We ran r²SCAN on ordered Mg0.5Zn4.5Ag in No. 166 and found that its average QTAIM charge of Mg is 1.59 e, its average QTAIM charge of Ag is -0.17 e and its average QTAIM charge of Zn is -0.14 e. We ran HSE on YCrIrO6 in No. 163 and found that its theoretical VBM–CBM gap is 1.35 eV. We ran r²SCAN shifted to the HSE06 gap with spin–orbit coupling on BiGaTe in No. 6 and found that its zero-frequency electronic refractive index is 3.41, its high-frequency relative permittivity is 11.6, its optical constant n at 589 nm is 3.85, its double refraction at long wavelengths is 0.518, its birefringence at 589 nm is 0.219 and its direct absorption edge (α = 1 μm⁻¹) is 0.91 eV. When Ti5In4 in No. 139 is calculated with r²SCAN, the relative change in magnetic moment per unit volumetric strain, (dM/M)/(dV/V) is 5.89 and the incompressibility K is 95.8 GPa. When TlIn4Cl5 in No. 87 is calculated with r²SCAN+rVV10, the ΔE_f is -0.97 eV per atom. When Ce3PuO4Cl4 in No. 99 is calculated with r²SCAN+U, the mean atoms-in-molecules (AIM) basin volume for Ce is 18.3 Å³, the mean atoms-in-molecules (AIM) basin volume for Pu is 18.8 Å³, the mean atoms-in-molecules (AIM) basin volume for O is 12.4 Å³ and the mean atoms-in-molecules (AIM) basin volume for Cl is 26.1 Å³. When K3AgCo2F9 in C2/m is calculated with HSE, the theoretical minimum direct energy gap is 0.99 eV. When HfTiZn2 in P4/mmm is calculated with r²SCAN, the cell volume per atom is 16.7 Å^3/atom. We ran r²SCAN on Y4Ag2AuGa in R-3m and found that its electronic DOS at the Fermi energy is 0.64 per eV per atom. We ran r²SCAN+U on BaAgCoF6 in No. 1 and found that its theoretical direct band gap deformation potential ∂E_g,dir/∂ln V is -0.61 eV, its relative change in magnetic moment per unit volumetric strain, (dM/M)/(dV/V) is 0.02 and its incompressibility K is 40.3 GPa. When FeSe2 in Pa-3 is calculated with r²SCAN, the bulk elastic modulus is 124 GPa. In experiments on FeSe2 (marcasite, Pnnm), the bulk modulus is 114.1 GPa (single crystal, 298 K, third-order Birch-Murnaghan fit, K0' fixed at 4.6, single-crystal X-ray diffraction). We ran r²SCAN+rVV10 on CsHoZnSe3 in No. 63 and found that its conduction-band effective mass is 0.58 m_0. When C14H16O4Se in No. 15 is calculated with HSE, the theoretical VBM–CBM gap is 4.76 eV. We ran r²SCAN+U on BaPrMn2O6 in No. 123 and found that its bulk elastic modulus is 177 GPa. When Cu2AgSn in No. 225 is calculated with r²SCAN, the average QTAIM charge of Cu is 0.00 e, the average QTAIM charge of Ag is -0.14 e and the average QTAIM charge of Sn is 0.15 e. When Ba3BiFe2O8 in No. 164 is calculated with r²SCAN+U, the principal EFG component V_zz at the Bi site is -2.22 ×10²¹ V/m², the η of the EFG at Bi is 0.00, the abs(C_Q) for Bi is 22.6 MHz, the highest NQR transition frequency for Bi is 3.77 MHz, the principal EFG component V_zz at the Fe site is -9.26 ×10²¹ V/m² and the η of the EFG at Fe is 0.00. When Cs2CuNbSe4 in Fddd is calculated with r²SCAN with spin–orbit coupling, the magnitude of the valence-band spin splitting is 0.00 meV, the valence-band spin-splitting coefficient α is 0.00 eV Å, the conduction-electron spin splitting is 0.00 meV and the conduction-band spin-splitting coefficient α is 0.00 eV Å. We ran r²SCAN shifted to the HSE06 gap with spin–orbit coupling on Pa(SO4)2Br in No. 164 and found that its theoretical absorption onset energy minus bandgap is 0.01 eV, its direct absorption edge (α = 10 μm⁻¹) is 2.57 eV, its linear absorption coefficient (direct transitions, 589 nm) is 0.00 per μm and its photovoltaic efficiency limit of a 0.5 μm film from direct optical transitions is 14.7 %. When Cs2KZrF6 in No. 148 is calculated with HSE, the theoretical VBM–CBM gap is 1.88 eV. When Zn3Sn2O7 in Cmc21 is calculated with r²SCAN, the principal EFG component V_zz at the Sn site is 6.54 ×10²¹ V/m² and the η of the EFG at Sn is 0.74. We ran r²SCAN on KTlPtF6 in No. 163 and found that its mean atoms-in-molecules (AIM) basin volume for K is 21.5 Å³, its mean atoms-in-molecules (AIM) basin volume for Tl is 32.4 Å³, its mean atoms-in-molecules (AIM) basin volume for Pt is 12.5 Å³ and its mean atoms-in-molecules (AIM) basin volume for F is 16.4 Å³. When SrCuGa in No. 189 is calculated with r²SCAN, the ratio of absorption cross-section to particle volume for a small sphere suspended in water at wavelengths of 400 to 700 nm is 23 μm²/μm³ and the ratio of absorption cross-section to particle volume for a small sphere suspended in water at wavelengths of 700 to 1350 nm is 6.5 μm²/μm³. We ran r²SCAN+rVV10 on Bi2OSF2 in No. 26 and found that its Bi 6s PDOS per atom integrated over occupied states is 1.8, its VBM-referenced center of mass of the occupied Bi 6s partial DOS is -8.52 eV, its Bi 6p PDOS per atom integrated over occupied states is 1.4, its VBM-referenced center of mass of the occupied Bi 6p partial DOS is -3.41 eV, its O 2p PDOS per atom integrated over occupied states is 5.0 and its VBM-referenced center of mass of the occupied O 2p partial DOS is -2.27 eV. When Si2BAs in No. 122 is calculated with r²SCAN shifted to the HSE06 gap, the theoretical absorption onset energy minus bandgap is 1.97 eV, the direct absorption edge (α = 10 μm⁻¹) is 3.69 eV, the linear absorption coefficient (direct transitions, 589 nm) is 0.096 per μm and the photovoltaic efficiency limit of a 0.5 μm film from direct optical transitions is 1.9 %.